Computed values

Compound & Symmetry & Case & Theory & Remark & Result \\
\hline
F6 Na2 Ru1 & P-31m & point defect Cd_Na, 1 in 6 & DFT-PBEsol & - & electronic DOS in a window of about ±0.4 eV centered on the Fermi energy 0.447 states/eV per atom; spin polarization around the Fermi energy -96.32 %; net μ_spin per cell 5 μB; largest local spin magnetic moment μ_spin 1.066 μB \\
PtCu6Zn & P4/mmm & - & DFT (r2SCAN) & - & electronic DOS in a window of about ±0.4 eV centered on the Fermi energy 0.269 states/eV per atom \\
As1 C2 Ti3 & P63/mmc & neutral point defect As_i, 48-atom cell & hybrid DFT (HSE06) & - & electronic DOS in a window of about ±0.4 eV centered on the Fermi energy 0.286 states/eV per atom \\
Ca1 Sc2 Se4 Y1 & P2/m & - & DFT (r2SCAN) & - & electronic DOS in a window of about ±0.4 eV centered on the Fermi energy 0.502 states/eV per atom \\
Hf2 S4 Ta1 Te2 & Cm & - & HISS & - & electronic DOS in a window of about ±0.4 eV centered on the Fermi energy 0.415 states/eV per atom \\
Fe3 Pd2 & P4/mmm & - & rMS-RPBEl & - & electronic DOS in a window of about ±0.4 eV centered on the Fermi energy 0.694 states/eV per atom; spin polarization around the Fermi energy -57.95 %; largest local spin magnetic moment μ_spin 3.178 μB \\
Ge2 La5 Sb1 & Fmmm & - & DFT-PBEsol & - & electronic DOS in a window of about ±0.4 eV centered on the Fermi energy 1.178 states/eV per atom \\
Ag2 Ba1 Sr1 Zn2 & P-3m1 & neutral point defect V_Zn, 24-atom cell & optB88-vdW & - & electronic DOS in a window of about ±0.4 eV centered on the Fermi energy 0.636 states/eV per atom \\
Ga1 In1 La3 & Fmmm & - & LDA (VWN) & - & electronic DOS in a window of about ±0.4 eV centered on the Fermi energy 1.006 states/eV per atom \\
La1 Y14 Zr1 & P4/mmm & - & DFT (r2SCAN) & - & electronic DOS in a window of about ±0.4 eV centered on the Fermi energy 1.556 states/eV per atom \\
Ti3AuC & Cmcm & - & MS-PBEl & - & electronic DOS in a window of about ±0.4 eV centered on the Fermi energy 0.704 states/eV per atom \\
La2 Ni4 P3 & I-4m2 & neutral point defect V_P (6-fold site), 36-atom cell & DFT (r2SCAN) & - & electronic DOS in a window of about ±0.4 eV centered on the Fermi energy 0.465 states/eV per atom \\
Mo2 S8 Sn1 W1 & P3m1 & - & OFR2 & - & electronic DOS in a window of about ±0.4 eV centered on the Fermi energy 0.071 states/eV per atom \\
spinel MnFe2O4 & Fd-3m & Pt substituting for Fe, 1 in 8 & hybrid DFT (HSE06) & - & electronic DOS in a window of about ±0.4 eV centered on the Fermi energy 0.013 states/eV per atom; net μ_spin per cell 54 μB; largest local spin magnetic moment μ_spin 4.317 μB \\
Ge1 Te2 Y3 & C2/m & point defect Lu_Y (site 2 of 2), 1 in 18 & HSEsol & - & electronic DOS in a window of about ±0.4 eV centered on the Fermi energy 0.285 states/eV per atom \\
Pt7Cu5 & C2 & Ni substituting for Pt (site 3 of 5), 1 in 21 & hybrid DFT (HSE06) & - & electronic DOS in a window of about ±0.4 eV centered on the Fermi energy 0.587 states/eV per atom \\
Bi5 In2 Ni4 Sn1 & P-42m & - & DFT-PBEsol & - & electronic DOS in a window of about ±0.4 eV centered on the Fermi energy 0.548 states/eV per atom; largest normal-mode wavenumber at the simulation cell's Brillouin-zone center 145.7 cm^-1; enthalpy of mixing ΔH_mix from the P42/mcm end members Ni2InSn3 and Ni2InBi3 19.31 meV/atom \\
ZrNbAlC & P63mc & In substituting for Al, 1 in 8 & r2SCAN+SOC & - & electronic DOS in a window of about ±0.4 eV centered on the Fermi energy 0.336 states/eV per atom \\
Ti3NbMo2Al4 & P1 & - & DFT-PBEsol & - & electronic DOS in a window of about ±0.4 eV centered on the Fermi energy 0.741 states/eV per atom; enthalpy of mixing ΔH_mix from the C2/m end members Ti2MoAl2 and Nb2MoAl2 2.183 meV/atom \\
nickel cobalt sulfide & I41/amd & - & hybrid DFT (HSE06) & - & electronic DOS in a window of about ±0.4 eV centered on the Fermi energy 0.384 states/eV per atom \\
Cu1 La1 O3 & R-3c & point defect Mg_La, 12.5% Mg & r2SCAN+SOC & doubtful & electronic DOS in a window of about ±0.4 eV centered on the Fermi energy 0.239 states/eV per atom \\
Hf3Te2 & I4/mmm & - & rVV10 & - & electronic DOS in a window of about ±0.4 eV centered on the Fermi energy 0.657 states/eV per atom \\
Co2 Fe3 Ge3 Ni1 & Amm2 & - & mBEEF & - & electronic DOS in a window of about ±0.4 eV centered on the Fermi energy 0.593 states/eV per atom; spin polarization around the Fermi energy -48.38 %; largest local spin magnetic moment μ_spin 2.586 μB \\
Mg1 Y3 Zn4 & R-3m & - & HSEsol & - & electronic DOS in a window of about ±0.4 eV centered on the Fermi energy 0.485 states/eV per atom \\
Sr2Mg5In3 & P-4m2 & neutral Mg vacancy (site 4 of 4), 30-atom cell & SG4 & - & electronic DOS in a window of about ±0.4 eV centered on the Fermi energy 0.506 states/eV per atom \\
SrMg2Cu2Sn2 & R-3m & In substituting for Mg, 1 in 8 & r2SCAN+D3(BJ) & - & electronic DOS in a window of about ±0.4 eV centered on the Fermi energy 0.239 states/eV per atom \\
Pd2In3 & P-3m1 & Y substituting for Pd, 5.56% Y & optB88-vdW & - & electronic DOS in a window of about ±0.4 eV centered on the Fermi energy 0.346 states/eV per atom \\
C1 Mg2 Rh6 & Fm-3m & point defect B_C, 1 in 4 & r2SCAN+SOC & - & electronic DOS in a window of about ±0.4 eV centered on the Fermi energy 0.732 states/eV per atom \\
CuRhAl3 & P3m1 & - & DFT-PBEsol & - & electronic DOS in a window of about ±0.4 eV centered on the Fermi energy 0.249 states/eV per atom; enthalpy of mixing ΔH_mix from the P-3m1 end members Cu2Al3 and Rh2Al3 -100.1 meV/atom \\
diplatinum silicide & P31m & point defect Rh_Pt (11-fold site), 1 in 18 & hybrid DFT (HSE06) & - & electronic DOS in a window of about ±0.4 eV centered on the Fermi energy 0.195 states/eV per atom \\
Ge6 Hf1 Ti9 & P312 & - & DFT-PBEsol & - & electronic DOS in a window of about ±0.4 eV centered on the Fermi energy 0.744 states/eV per atom \\
La2 Pd5 Zn2 & P4/mmm & point defect Ba_La (16-fold site), 1 in 8 & hybrid DFT (HSE06) & - & electronic DOS in a window of about ±0.4 eV centered on the Fermi energy 0.352 states/eV per atom \\